crystal; system; method; remark; result
an O vacancy in amorphous In-Si oxide (In:Si = 14:1); mean over sites; r2SCAN + transition-state theory; "a learned potential made the glass; not checked against measurements; leaves out hops that are too fast for the theory, which lowers the mean"; "log10 k_hop(100 °C) in s⁻¹, minimum-Em vacancy jump, vacancy charge +2 4.3; log10 k_hop(250 °C) in s⁻¹, minimum-Em vacancy jump, vacancy charge +2 6.7; log10 k_hop(400 °C) in s⁻¹, minimum-Em vacancy jump, vacancy charge +2 8.0"
an O vacancy holding one H in amorphous In-Nb oxide (In:Nb = 5:1); mean over sites; r2SCAN + transition-state theory; "a learned potential made the glass; not checked against measurements"; "log10(k/s⁻¹) for the lowest-barrier M–H → hydroxyl conversion at 100 °C, q = +1 -2.7; log10(k/s⁻¹) for the lowest-barrier M–H → hydroxyl conversion at 250 °C, q = +1 1.9; log10(k/s⁻¹) for the lowest-barrier M–H → hydroxyl conversion at 400 °C, q = +1 4.5"
interstitial Cl in non-crystalline Ga₂O₃; averaged over sites; DD-PBE0 + transition-state theory with r2SCAN prefactors; "a learned potential made the glass; not checked against measurements; a lower hop is often missed; one hop doesn't show how mobile it is"; "decimal logarithm of the per-second rate for Cl hopping to another site over the lowest barrier, charge -1, at 100 °C -11.8; decimal logarithm of the per-second rate for Cl hopping to another site over the lowest barrier, charge -1, at 250 °C -4.7; decimal logarithm of the per-second rate for Cl hopping to another site over the lowest barrier, charge -1, at 400 °C -0.8"
oxygen interstitial defect in amorphous In-Ga-Zn oxide of metal composition In:Ga:Zn = 3:1:2; averaged over sites; HSE06 (relaxed in HSE06) + transition-state theory with r2SCAN prefactors; "a learned potential made the glass; not checked against measurements; it may sooner change its charge at most sites; a lower hop is often missed"; "log10 of the O-O bond-switching rate per second to another O pair over the lowest barrier, charge 0, T = 100 °C -5.4; log10 of the O-O bond-switching rate per second to another O pair over the lowest barrier, charge 0, T = 250 °C -0.1; log10 of the O-O bond-switching rate per second to another O pair over the lowest barrier, charge 0, T = 400 °C 2.8"
Cl_O in a-InGaZnO₄ (cooling rate 3 K/ps); averaged over sites; DD-PBE0 + transition-state theory with r2SCAN prefactors; "a learned potential made the glass; not checked against measurements; a lower hop is often missed; one hop doesn't show how mobile it is"; "decimal logarithm of the per-second rate for Cl hopping to another site over the lowest barrier, charge +1, at 100 °C -16.3; decimal logarithm of the per-second rate for Cl hopping to another site over the lowest barrier, charge +1, at 250 °C -7.9; decimal logarithm of the per-second rate for Cl hopping to another site over the lowest barrier, charge +1, at 400 °C -3.2"
an interstitial O2 molecule in amorphous Ga-Zn oxide (Ga:Zn = 1:5); mean over sites beside voids; HSE06 (relaxed in HSE06) + transition-state theory with r2SCAN prefactors; "a learned potential made the glass; not checked against measurements; it may sooner change its charge at most sites; a lower hop is often missed; one hop doesn't show how mobile it is"; "decimal logarithm of the lowest-barrier O₂ hopping rate per second at 100 °C, charge 0 -10.3; decimal logarithm of the lowest-barrier O₂ hopping rate per second at 250 °C, charge 0 -3.7; decimal logarithm of the lowest-barrier O₂ hopping rate per second at 400 °C, charge 0 -0.1"
interstitial hydrogen in amorphous gallium tin oxide (Ga:Sn = 1:1); averaged over sites; HSE06 (relaxed in HSE06) + transition-state theory with r2SCAN prefactors; "a learned potential made the glass; not checked against measurements"; "base-10 logarithm of the transition-state-theory rate (per second) of the lowest-barrier proton migration step to another O, q = +1, 100 °C 5.2; base-10 logarithm of the transition-state-theory rate (per second) of the lowest-barrier proton migration step to another O, q = +1, 250 °C 7.4; base-10 logarithm of the transition-state-theory rate (per second) of the lowest-barrier proton migration step to another O, q = +1, 400 °C 8.6"
vacant O site in amorphous In–Al–Zn oxide (In:Al:Zn = 3:1:2); averaged over sites; DD-PBE0 + transition-state theory with r2SCAN prefactors; "a learned potential made the glass; not checked against measurements; in r2SCAN it would probably ionise first at most sites; a larger cell would probably lower r2SCAN's barrier at most sites"; "log10 k_hop(100 °C) in s⁻¹, minimum-Em vacancy jump, vacancy charge 0 -8.4; log10 k_hop(250 °C) in s⁻¹, minimum-Em vacancy jump, vacancy charge 0 -2.0; log10 k_hop(400 °C) in s⁻¹, minimum-Em vacancy jump, vacancy charge 0 1.5"
fluorine interstitial defect in amorphous In-Ga-Zn oxide of metal composition In:Ga:Zn = 2:1:1; averaged over sites; HSE06 + transition-state theory with r2SCAN prefactors; "a learned potential made the glass; not checked against measurements; a lower hop is often missed; one hop doesn't show how mobile it is"; "decimal logarithm of the per-second rate for F hopping to another site over the lowest barrier, charge -1, at 100 °C -0.3; decimal logarithm of the per-second rate for F hopping to another site over the lowest barrier, charge -1, at 250 °C 3.4; decimal logarithm of the per-second rate for F hopping to another site over the lowest barrier, charge -1, at 400 °C 5.5"
vacant O site in amorphous Ga–Zn oxide (Ga:Zn = 5:1); averaged over sites; DD-PBE0 + transition-state theory with r2SCAN prefactors; "a learned potential made the glass; not checked against measurements; leaves out hops that are too fast for the theory, which lowers the mean"; log10 k_hop(100 °C) in s⁻¹, minimum-Em vacancy jump, vacancy charge +2 3.2
substitutional H on an O site in amorphous tin zinc oxide (Sn/Zn = 1/1); averaged over sites; HISS + transition-state theory with r2SCAN prefactors; "a learned potential made the glass; not checked against measurements; only 4 of 12 sites gave a value"; "lg(k/s⁻¹) for the lowest-barrier H jump from metal to metal at 100 °C in charge state +1 -4.4; lg(k/s⁻¹) for the lowest-barrier H jump from metal to metal at 250 °C in charge state +1 0.6; lg(k/s⁻¹) for the lowest-barrier H jump from metal to metal at 400 °C in charge state +1 3.4"
interstitial Cl in amorphous In-Ga oxide (In:Ga = 1:5); mean over sites; HSE06 + transition-state theory with r2SCAN prefactors; "a learned potential made the glass; not checked against measurements; a lower hop is often missed; one hop doesn't show how mobile it is"; "decimal logarithm of the per-second rate for Cl hopping to another site over the lowest barrier, charge -1, at 100 °C -4.2; decimal logarithm of the per-second rate for Cl hopping to another site over the lowest barrier, charge -1, at 250 °C 0.7; decimal logarithm of the per-second rate for Cl hopping to another site over the lowest barrier, charge -1, at 400 °C 3.4"
vacant O site in amorphous In–Ga–Zn oxide (In:Ga:Zn = 1:4:1); averaged over sites; HSE06 (relaxed in HSE06) + transition-state theory with r2SCAN prefactors; "a learned potential made the glass; not checked against measurements"; "log10 k_hop(100 °C) in s⁻¹, minimum-Em vacancy jump, vacancy charge +2 4.1; log10 k_hop(250 °C) in s⁻¹, minimum-Em vacancy jump, vacancy charge +2 6.7"
interstitial hydrogen in amorphous indium tungsten oxide (In:W = 14:1); averaged over sites; r2SCAN + transition-state theory; "a learned potential made the glass; not checked against measurements"; "base-10 logarithm of the transition-state-theory rate (per second) of the lowest-barrier proton migration step to another O, q = +1, 100 °C 5.9; base-10 logarithm of the transition-state-theory rate (per second) of the lowest-barrier proton migration step to another O, q = +1, 250 °C 7.9; base-10 logarithm of the transition-state-theory rate (per second) of the lowest-barrier proton migration step to another O, q = +1, 400 °C 9.0"
interstitial hydrogen in amorphous indium titanium oxide (In:Ti = 5:1); averaged over sites; HISS + transition-state theory with r2SCAN prefactors; "a learned potential made the glass; not checked against measurements; only 5 of 18 sites gave a value"; "log10(k/s⁻¹) for the lowest-barrier M–H → hydroxyl conversion at 100 °C, q = -1 0.5; log10(k/s⁻¹) for the lowest-barrier M–H → hydroxyl conversion at 250 °C, q = -1 4.2; log10(k/s⁻¹) for the lowest-barrier M–H → hydroxyl conversion at 400 °C, q = -1 6.2"
interstitial N₂ molecule in a-InGaZnO of composition In:Ga:Zn = 5:1:6; mean over sites next to voids; HISS + transition-state theory with r2SCAN prefactors; "a learned potential made the glass; not checked against measurements; a lower hop is often missed; one hop doesn't show how mobile it is"; "decimal logarithm of the lowest-barrier N₂ hopping rate per second at 100 °C, charge 0 -11.3; decimal logarithm of the lowest-barrier N₂ hopping rate per second at 250 °C, charge 0 -4.3; decimal logarithm of the lowest-barrier N₂ hopping rate per second at 400 °C, charge 0 -0.4"
interstitial H in amorphous In-Si oxide (In:Si = 5:1); mean over sites; HISS + transition-state theory with r2SCAN prefactors; "a learned potential made the glass; not checked against measurements"; "base-10 logarithm of the transition-state-theory rate (per second) of the lowest-barrier proton migration step to another O, q = +1, 100 °C 3.8; base-10 logarithm of the transition-state-theory rate (per second) of the lowest-barrier proton migration step to another O, q = +1, 250 °C 6.5; base-10 logarithm of the transition-state-theory rate (per second) of the lowest-barrier proton migration step to another O, q = +1, 400 °C 8.0"
vacant O site in amorphous In–Hf–Zn oxide (In:Hf:Zn = 3:1:2); averaged over sites; HSE06 (relaxed in HSE06) + transition-state theory with r2SCAN prefactors; "a learned potential made the glass; not checked against measurements"; log10 k_hop(100 °C) in s⁻¹, minimum-Em vacancy jump, vacancy charge +2 5.5
Cl-doped amorphous In-Ga-O (one Cl_O, In:Ga = 2:1); averaged over sites; DD-PBE0 + transition-state theory with r2SCAN prefactors; "a learned potential made the glass; not checked against measurements; a lower hop is often missed; one hop doesn't show how mobile it is"; "decimal logarithm of the per-second rate for Cl hopping to another site over the lowest barrier, charge +1, at 100 °C -9.4; decimal logarithm of the per-second rate for Cl hopping to another site over the lowest barrier, charge +1, at 250 °C -3.0; decimal logarithm of the per-second rate for Cl hopping to another site over the lowest barrier, charge +1, at 400 °C 0.5"
V_OH defect (one H inside an O vacancy) in amorphous In₂O₃; averaged over sites; HSE06 (relaxed in HSE06) + transition-state theory with r2SCAN prefactors; "a learned potential made the glass; not checked against measurements; in r2SCAN it would probably ionise first at some sites"; lg(k/s⁻¹) for the lowest-barrier H jump from metal to metal at 400 °C in charge state +1 0.3